DFT results

CGe5Hf2Si4 [P3m1] by DFT-r2SCAN → density of states within about 0.4 eV of the Fermi level 0.532 states/eV per atom
zeta phase FeZn13, under biaxial strain of +1% in the (001) plane by AM05 → density of states within about 0.4 eV of the Fermi level 0.279 states/eV per atom